Computed values

Calculations on the reaction HF* → F* + H* on Si-terminated IrSi(011) (axes b < a < c) precovered with 10.2 F per nm² (1.57 nm² cell) with rev-vdW-DF2 (remark: the layer has a lower arrangement that the search missed; the surface itself rearranges; counts from the reactant's rearranged layer; the search may have missed a lower arrangement of the layer; may include a further rebuilding of the surface) yield a TS F···H distance (bond cleavage) of 1.38 Å, an imaginary frequency of the transition state (magnitude, rigid slab) of 805 cm^-1, a total net Bader charge of the adsorbed species in the TS geometry of -0.33 e and a zero-point vibrational energy correction to the forward reaction barrier of -0.14 eV.